Computed values

According to r2SCAN+rVV10, tetragonal (P42/nmc) Hf0.5Zr0.5O2 with Ho on 6.25% of the cation sites and compensating vacancies on 1.56% of the O sites (stress-free, one quasi-random Hf15Zr15Ho2O63 cell) has a mean q$_B$(Ho) of 2.22 e, a mean q$_B$(Hf) of 2.73 e, a mean q$_B$(Zr) of 2.70 e and a mean q$_B$(O) of -1.36 e.
At the rev-vdW-DF2//r2SCAN+rVV10 level, tetrakis(dimethylamido)hafnium adsorbed on a full inhibitor layer of 1-hexyne (bound by BuCCH → C6H9* + ½ H2; 6.1 per nm²) on clean Cu(111) (1.48 nm² cell) (remark: not checked against measurements) shows an E$_{ads}$ of the molecule (negative = bound) of -0.40 eV.
According to r2SCAN+rVV10, (0001)-oriented wurtzite AlN between shorted (001)-oriented iridium electrodes (8 cation planes thick, fcc Ir strained to fit the film, abrupt single-domain model) (remark: not checked against measurements) has a second in-plane principal strain ε$_2$ of the electrode lattice-matched to the film (tension positive) of -1.3 % and a maximum in-plane principal strain applied to the electrode to match the film (positive for tension) of -0.3 %.
According to r2SCAN+rVV10, rocksalt-structured GaN with substitutional Zr (12.5% of cation sites) and charge-compensating cation vacancies (4.17% of cation sites) (stress-free, one quasi-random Ga40Zr6N48 cell) (remark: this method missed its lab check) has a total energy relative to the wurtzite structure of 583.3 meV per formula unit.
At the B2GP-PLYP-D3(BJ)//ωB97X-D3(BJ) level, SiH$_3$(OH) → SiH$_3$ + OH (gas phase) (remark: not checked against measurements) shows a dissociation energy at 0 K of 5.20 eV.
According to r2SCAN with a full core hole, an O atom (of a hydroxyl; neighbours Zn at 1.96 Å (which has 4 O), Zn at 2.14 Å (5 O), Ga at 2.30 Å (6 O); H at 0.983 Å; 0.98 Å from the defect) at interstitial H (charge +1; as a hydroxyl; nearest metals Ga at 2.5 Å, Zn at 2.5 Å, Zn at 2.7 Å, Ga at 2.8 Å and Ga at 3.0 Å) in amorphous InGaZnO$_4$ (a-InGaZnO$_4$) (remark: such values missed their lab check; a learned potential made the glass; includes a lasting rearrangement of the glass) has an O K-edge NEXAFS onset shift referenced to the same atom without the defect of 1.47 eV and a ΔE$_{centroid}$ (O K-edge XAS, relative to the same atom without the defect) of 0.82 eV.
At the transition-state theory on ωB97M-V//r2SCAN+rVV10 level, the reaction TiCl4 → TiCl3* + Cl* on amorphous TiO$_2$ surface with an OH density of 4.1 nm⁻² (1.46 nm² cell, gas at 10 Pa) (remark: r2SCAN+rVV10 missed its lab check on sticking probabilities; one patch of a glass that a learned potential made; the adsorbed molecule has a nearly broken bond; with estimated vibrations) shows a log10[k(250 °C)/s⁻¹] for the adsorbed precursor state reacting of 8.4.
According to rev-vdW-DF2, the surface reaction MoBr(ads) + H(ads) → Mo(ads) + HBr(ads) on Mo(321) (remark: this method missed its lab check; no saddle, and the path may rise further; the top lies below the separated reactants or products) has a maximum energy along the proposed reaction path, relative to the separately adsorbed reactants of 1.88 eV.
According to DFT-PBEsol, CaPtCd (Pnma) (r2SCAN structure, axes b < a < c) has an average carrier speed at the Fermi level of 6.87 ×10⁵ m/s.
At the transition-state theory on r2SCAN+rVV10 level, dicarbonyl(methylcyclopentadienyl)(nitrosyl)molybdenum adsorbed on methylated amorphous SiO2 (a model of SiOCH), with 2.8 Si-CH3 and 1.4 OH per nm² (1.45 nm² cell, gas at 10 Pa) (remark: not checked against measurements; one patch of a glass that a learned potential made; the slab may have a lower form) shows a log10(θ) at adsorption-desorption equilibrium for the intact molecule, 250 °C, reactions ignored of -7.5.
At the DFT (r2SCAN) level, Nb/N co-substituted polar orthorhombic HfO$_2$, Nb at 6.25% of the cation sublattice and N at 3.12% of the anion sublattice (stress-free, one quasi-random Hf30Nb2O62N2 cell) (remark: not checked against measurements) shows a ⟨ε$_∞$⟩ of 4.92.
According to hybrid DFT (HSE06), interstitial Zn in GeSi3 (P-4m2) (an ordered alloy, with the pure elements as reservoirs) (remark: a lower state may be missing; not checked against measurements) has a ΔH$_f$ (E$_F$ = E$_{VBM}$ + E$_g$/2) of 2.46 eV, a favored charge state for the Fermi level at the gap center of 1 e, a ΔE$_f$(q = +2) with the Fermi energy at the VBM of 1.77 eV, a ΔE$_f$(q = +1) with the Fermi energy at the VBM of 2.00 eV and a ΔE$_f$(q = 0) with the Fermi energy at the VBM of 2.51 eV.
At the DFT-PBEsol level, the band of the umbrella of CH3 bonded to Al and Si (mixed with the umbrella of CH3 bonded to Si; one mode per cell) at the reacting site after the step SiMe3(NMe2) → SiMe3* + NMe2* on bare AlN(10-10) (0.9 nm² cell) (remark: not checked against measurements; the product may have lower forms) shows an I$_{IR}$ per cell (E ⊥ surface) of 1.3 km/mol.
At the HSE06 on r2SCAN geometries level, an O atom (neighbours Ga at 1.90 Å (which has 4 O), In at 2.09 Å (5 O), Ga at 2.15 Å (4 O), In at 2.48 Å (6 O); 2.28 Å from the defect) at an O vacancy (charge +1; the missing O was bonded to 2 In and 2 Ga; nearest metals Ga at 1.8 Å, Ga at 1.9 Å, In at 2.6 Å, In at 2.9 Å and Ga at 3.4 Å) in non-crystalline In-Ga oxide of metal composition In:Ga = 2:1 (remark: a learned potential made the glass; this form is never the stable one in HSE06) shows a s-orbital spin population in the atom's PAW sphere of 0.006 electrons and a p-orbital spin population in the atom's PAW sphere of 0.054 electrons.
According to DFT (r2SCAN), an O atom (bonded to 3 Ga; 3.13 Å from the defect) at interstitial H (charge +1; as a hydroxyl; nearest metals Ga at 2.3 Å, Ga at 2.4 Å, Ga at 2.5 Å, In at 3.1 Å and In at 3.2 Å) in amorphous In-Ga oxide (In:Ga = 1:5) (remark: not checked against measurements; a learned potential made the glass; without the cell's charged background, about 0.2 eV higher per unit of positive charge; with the core hole its sign may differ) has an O 1s binding energy shift in the initial-state approximation, relative to the O mean in the pristine film of 0.35 eV and an O 1s binding energy shift in the initial-state approximation, relative to the same atom without the defect of 0.02 eV.
According to r2SCAN ΔSCF on r2SCAN+rVV10 geometries, a surface F atom (bonded to 2 Hf; 0.1 Å above the adsorbate-free surface's top heavy atom; one of 2 alike) beside reacted F2 (split into 2 × F (on Hf)) on fluorinated monoclinic HfO$_2$($\bar{1}$11) surface (18.3 F/nm²) (coverage 0.76 per nm²) (remark: its lab check passed, but had no case like this; the surface is metastable, as it has a lower form; other products may be lower) has a F 1s binding energy (referenced to the vacuum level of the adsorbate-free surface, calibrated to one measured line) of 693.33 eV.
At the HSE06 on r2SCAN+rVV10 geometries level, ZrO$_2$ in the polar orthorhombic Pca2_1 phase ((001) film at -2% biaxial strain, uniform polarization reversal with oxygen crossing the cation planes, through Pbcm) (remark: not checked against measurements) shows a polarization reversal barrier of 152.2 meV per formula unit.
According to DFT (r2SCAN), an In atom (bonded to 5 O; 3.51 Å from the defect) at an O vacancy holding one H (charge +1; as H on metal; the missing O was bonded to 3 In; nearest metals In at 1.8 Å, In at 2.1 Å, In at 3.5 Å, In at 3.6 Å and In at 3.6 Å) in amorphous In-Zn oxide (In:Zn = 2:1) (remark: such values missed their lab check, which had only other elements; a learned potential made the glass; includes a lasting rearrangement of the glass) has a ¹¹⁵In quadrupolar coupling constant C_Q of -190 MHz and an asymmetry parameter of the nuclear quadrupole interaction of 0.44.
According to PBEsol on r2SCAN geometries, Al migration by the vacancy mechanism in Nb2N (P-31m) (on Nb's site, paired with a vacancy of Nb) (remark: not checked against measurements) has a solute–vacancy binding energy (positive = attractive) of 0.08 eV.
At the LAK ΔSCF on r2SCAN geometries level, an O atom (of a hydroxyl; neighbours In at 2.15 Å (which has 6 O), In at 2.24 Å (5 O), In at 2.36 Å (6 O); H at 1.065 Å; 1.06 Å from the defect) at interstitial H (charge +1; as a hydroxyl; nearest metals In at 2.6 Å, In at 2.6 Å, In at 2.7 Å, In at 2.8 Å and In at 2.8 Å) in non-crystalline In-Zn oxide of metal composition In:Zn = 1:1 (remark: a learned potential made the glass; includes a lasting rearrangement of the glass; without the cell's charged background, about 0.2 eV higher per unit of positive charge) shows an O 1s chemical shift in binding energy, referenced to the average of all O sites in the defect-free film of 1.21 eV.
According to HSE06 + transition-state theory with a kT/h prefactor, regular O atom near the a-HfO$_2$/a-In$_2$O$_3$ interface (4.2 Å into the amorphous In2O3 from interface 2, total charge +1, reaction: O-H → H on another O, sought towards the channel's middle) (remark: one path at one site in one model; an end point may not be fully relaxed; may include a change elsewhere in the stack; the reactants have a lower arrangement; not checked against measurements) has a lg(k$_f$/s⁻¹), ZPE-corrected, at 125 °C of 9.2 and a lg(k$_f$/s⁻¹), ZPE-corrected, at 400 °C of 10.9.
According to r2SCAN+rVV10, Hf$_{0.5}$Zr$_{0.5}$O$_2$ in the tetragonal P42/nmc structure with Ba replacing 3.12% of the cations, charge-balanced by vacancies on 1.56% of the O sites (clamped to the polar phase's (001) plane at +3% biaxial strain, in its own lowest orientation, one quasi-random Zr16Hf15BaO63 cell) (remark: not checked against measurements; the tetragonal cell is distorted, and is tetragonal only on average) has a ⟨ε$_∞$⟩ of 4.76.
According to r2SCAN-D4//PBE0-D3(BJ), gaseous HfCl4 (10 Pa in 100 Pa of N2) (remark: not checked against measurements) has a log10 of the equilibrium share of formula units existing as monomer at 100 °C of 0.0, a log10 of the equilibrium share of formula units existing as monomer at 200 °C of 0.0, a log10 of the equilibrium share of formula units existing as monomer at 300 °C of 0.0 and a log10 of the equilibrium share of formula units existing as monomer at 400 °C of 0.0.
According to RPBE, Ti$_3$SiC$_2$ (P6$_3$/mmc) (remark: not checked against measurements) has a product of bulk resistivity and electron mean free path for current along a, with constant mean free path of 15.8 ×10⁻¹⁶ Ω m², a ρ₀λ product along c (constant mean free path approximation) of 15.3 ×10⁻¹⁶ Ω m² and a (ρ₀λ)_avg, average over transport directions, constant mean free path of 15.6 ×10⁻¹⁶ Ω m².